PdFeCo6 (No. 65) was studied in r²SCAN, where its lowest zone-center optical phonon frequency (negative if imaginary) equals 77.63 cm^-1. Within HSE, UIr2Si2 (No. 129) (remark: not the ground state) is found to have a net magnetization of 0.5 μB per atom. Within r²SCAN, InGa4P2As3 (No. 44) is found to have a formation energy of -0.4 eV atom⁻¹. Mg2Cd3ZnS6 (No. 10) was studied in PET-OMat-S (machine-learned potential), where its V/N equals 20 Å3/atom.